{"compound": "clean Si(001)-2×1, strained by −1.5% in its plane", "system": "reaction BH3(g) → BH2* + H* (dissociative adsorption) at the two atoms of one dimer (bare Si and bare Si), 2.29 nm² cell", "method": "r2SCAN+rVV10", "d_B-Si (new bond, final state) [Å]": 1.94, "d_H-Si (new bond, final state) [Å]": 1.50}